Simulation summary

At the HSE06@PBE level, Pb6HgZnSe8 (P2/m) (+2.4% biaxial strain in the (001) plane) shows a computed band gap of 1.27 eV.
According to PBE0@PBE, KNaTa2O6 (P4/mmm) (+2.4% biaxial strain in the (110) plane) has a computed band gap of 4.47 eV.